cubic Mo3Ag [Pm-3m] by PBE -> elastic tensor component C44 149.8 GPa, Poisson's ratio (Voigt–Reuss–Hill average) 0.325, polycrystalline longitudinal elastic wave velocity vl 5.743 km/s, transverse acoustic velocity vT in polycrystalline form 2.927 km/s, Debye temperature ΘD from the average sound velocity 388.4 K
cubic TiCoBi [F-43m] by PBEsol -> elastic tensor component C44 48.39 GPa, Poisson's ratio (Voigt–Reuss–Hill average) 0.310, polycrystalline longitudinal elastic wave velocity vl 4.674 km/s, transverse acoustic velocity vT in polycrystalline form 2.451 km/s, Debye temperature ΘD from the average sound velocity 314.1 K
rock-salt ZnO [Fm-3m] by PBEsol -> elastic tensor component C44 83.08 GPa, Poisson's ratio (Voigt–Reuss–Hill average) 0.335, polycrystalline longitudinal elastic wave velocity vl 6.354 km/s, transverse acoustic velocity vT in polycrystalline form 3.163 km/s, Debye temperature ΘD from the average sound velocity 494.4 K; vs lab value: ZnO (P63mc): Poisson's ratio = 0.35, transverse speed of sound = 2945 m/s (single crystal, thickness shear mode); ZnO (wurtzite, P63mc): Debye temperature = 415.8 K (single crystal, 293 K, from elastic constants, ultrasonic pulse); ZnO (zincite, P63mc): longitudinal speed of sound = 6.4 km/s
CsCl-type YMg by PBEsol -> elastic tensor component C44 40.18 GPa, direction-averaged Drude plasma frequency 3.777 eV, product of resistivity and electron mean free path, averaged over directions 11.22 10⁻¹⁶ Ω m², Poisson's ratio (Voigt–Reuss–Hill average) 0.287; vs lab value: C44 = 39 GPa
tetragonal Ti2RuAl [P4/mmm] by MACE-MPA-0 (machine-learned potential) -> elastic tensor component C44 69.20 GPa, Poisson's ratio (Voigt–Reuss–Hill average) 0.333, polycrystalline longitudinal elastic wave velocity vl 5.550 km/s, transverse acoustic velocity vT in polycrystalline form 2.775 km/s, Debye temperature ΘD from the average sound velocity 374.6 K
tetragonal TiAl2Ru3 [P4/mmm] by PET-OMAD-S (machine-learned potential) -> elastic tensor component C44 98.13 GPa, Poisson's ratio (Voigt–Reuss–Hill average) 0.288, polycrystalline longitudinal elastic wave velocity vl 6.379 km/s, transverse acoustic velocity vT in polycrystalline form 3.482 km/s, Debye temperature ΘD from the average sound velocity 486.1 K
tetragonal Ti2RuMo [P4/mmm] by SevenNet-l3i5 (machine-learned potential) -> elastic tensor component C44 40.22 GPa, Poisson's ratio (Voigt–Reuss–Hill average) 0.380, polycrystalline longitudinal elastic wave velocity vl 5.633 km/s, transverse acoustic velocity vT in polycrystalline form 2.475 km/s, Debye temperature ΘD from the average sound velocity 336.2 K
tetragonal NbMo2Al [P4/mmm] by SevenNet-0 (machine-learned potential) (remark: doubtful: it relaxed to a cell whose proportions differ from the given one's by over 8%) -> elastic tensor component C44 42.72 GPa, Poisson's ratio (Voigt–Reuss–Hill average) 0.401, polycrystalline longitudinal elastic wave velocity vl 5.458 km/s, transverse acoustic velocity vT in polycrystalline form 2.220 km/s, Debye temperature ΘD from the average sound velocity 294.4 K
trigonal TaNbC [P3m1] by PET-OMat-S (machine-learned potential) -> elastic tensor component C44 78.80 GPa, Poisson's ratio (Voigt–Reuss–Hill average) 0.300, polycrystalline longitudinal elastic wave velocity vl 5.633 km/s, transverse acoustic velocity vT in polycrystalline form 3.011 km/s, Debye temperature ΘD from the average sound velocity 414.2 K
rhombohedral Ta2Mo3 [R-3m] by EAM (force field) -> elastic tensor component C44 93.62 GPa, Poisson's ratio (Voigt–Reuss–Hill average) 0.314, polycrystalline longitudinal elastic wave velocity vl 5.260 km/s, transverse acoustic velocity vT in polycrystalline form 2.739 km/s, Debye temperature ΘD from the average sound velocity 358.4 K
trigonal Mo2ZrCN2 [P3m1] by PET-OMat-S (machine-learned potential) -> elastic tensor component C44 47.28 GPa, Poisson's ratio (Voigt–Reuss–Hill average) 0.374, polycrystalline longitudinal elastic wave velocity vl 6.790 km/s, transverse acoustic velocity vT in polycrystalline form 3.047 km/s, Debye temperature ΘD from the average sound velocity 460.9 K
rock-salt CaS, at 4 gigapascals by PBEsol -> elastic tensor component C44 33.86 GPa, Poisson's ratio (Voigt–Reuss–Hill average) 0.247, polycrystalline longitudinal elastic wave velocity vl 7.048 km/s, transverse acoustic velocity vT in polycrystalline form 4.083 km/s, Debye temperature ΘD from the average sound velocity 487.8 K
ZrMoN2 [P-6m2] by MACE-MPA-0 (machine-learned potential) (remark: doubtful: it relaxed to a cell whose proportions differ from the given one's by over 8%) -> elastic tensor component C44 116.2 GPa, Poisson's ratio (Voigt–Reuss–Hill average) 0.324, polycrystalline longitudinal elastic wave velocity vl 6.526 km/s, transverse acoustic velocity vT in polycrystalline form 3.332 km/s, Debye temperature ΘD from the average sound velocity 497.1 K
tetragonal ordered InP0.75As0.25 [I-42m] by PET-OMAD-S (machine-learned potential) -> elastic tensor component C44 40.80 GPa, Poisson's ratio (Voigt–Reuss–Hill average) 0.291, Vickers hardness HV from an empirical formula 4.550 GPa, polycrystalline longitudinal elastic wave velocity vl 4.523 km/s, transverse acoustic velocity vT in polycrystalline form 2.457 km/s, Debye temperature ΘD from the average sound velocity 275.2 K
tetragonal PbZnS2 [P-4m2] by BLYP -> elastic tensor component C44 -9.96 GPa
defect chalcopyrite CdGa2Te4 [I-4] by PBEsol -> elastic tensor component C44 25.33 GPa, largest normal-mode wavenumber at the simulation cell's Brillouin-zone center 215.1 1/cm, Poisson's ratio (Voigt–Reuss–Hill average) 0.260, polycrystalline longitudinal elastic wave velocity vl 3.059 km/s, transverse acoustic velocity vT in polycrystalline form 1.742 km/s, Debye temperature ΘD from the average sound velocity 182.7 K
tetragonal InGa2PBi2 [I-4m2] by PET-OMat-S (machine-learned potential) -> elastic tensor component C44 22.95 GPa, Poisson's ratio (Voigt–Reuss–Hill average) 0.316, polycrystalline longitudinal elastic wave velocity vl 3.118 km/s, transverse acoustic velocity vT in polycrystalline form 1.619 km/s, Debye temperature ΘD from the average sound velocity 171.8 K
zinc-blende CdS [F-43m], at 2 gigapascals by PBEsol -> elastic tensor component C44 24.49 GPa, Poisson's ratio (Voigt–Reuss–Hill average) 0.394, polycrystalline longitudinal elastic wave velocity vl 4.300 km/s, transverse acoustic velocity vT in polycrystalline form 1.796 km/s, Debye temperature ΘD from the average sound velocity 209.8 K; vs lab value: CdS (P63mc) at ambient pressure: Poisson's ratio = 0.38, longitudinal speed of sound = 4.5 km/s (300 K), transverse speed of sound = 1.79 km/s; CdS (wurtzite, P63mc) at ambient pressure: Debye temperature = 219 K (0 K)
rhombohedral Al4C3 [R-3m], at 15 GPa by PET-OMAD-S (machine-learned potential) -> elastic tensor component C44 110.8 GPa, Poisson's ratio (Voigt–Reuss–Hill average) 0.276, polycrystalline longitudinal elastic wave velocity vl 10.76 km/s, transverse acoustic velocity vT in polycrystalline form 5.983 km/s, Debye temperature ΘD from the average sound velocity 902.9 K
ZrPd2 [I4/mmm] by PET-OMAD-S (machine-learned potential) -> elastic tensor component C44 54.07 GPa, Poisson's ratio (Voigt–Reuss–Hill average) 0.375
B2 ScRu [Pm-3m] by PBEsol -> elastic tensor component C44 47.94 GPa, Poisson's ratio (Voigt–Reuss–Hill average) 0.337, polycrystalline longitudinal elastic wave velocity vl 5.537 km/s, transverse acoustic velocity vT in polycrystalline form 2.746 km/s, Debye temperature ΘD from the average sound velocity 364.8 K
tetragonal In2BPSb2 [I-4m2] by PET-OMAD-S (machine-learned potential) -> elastic tensor component C44 37.03 GPa, Poisson's ratio (Voigt–Reuss–Hill average) 0.311, Vickers hardness HV from an empirical formula 4.068 GPa, polycrystalline longitudinal elastic wave velocity vl 4.182 km/s, transverse acoustic velocity vT in polycrystalline form 2.191 km/s, Debye temperature ΘD from the average sound velocity 248.2 K
rhombohedral TiMoC [R3m] by SevenNet-l3i5 (machine-learned potential) -> elastic tensor component C44 51.69 GPa, Poisson's ratio (Voigt–Reuss–Hill average) 0.353, polycrystalline longitudinal elastic wave velocity vl 6.324 km/s, transverse acoustic velocity vT in polycrystalline form 3.013 km/s, Debye temperature ΘD from the average sound velocity 432.7 K
B2 YIn [Pm-3m] by PBEsol -> elastic tensor component C44 50.49 GPa, Poisson's ratio (Voigt–Reuss–Hill average) 0.338